First-principles data

Task: estimate the r2SCAN+rVV10 result for Cu10Ag12Li12Te3I32 (space group #3).
Answer: cell volume per atom 32.6 Å³ per atom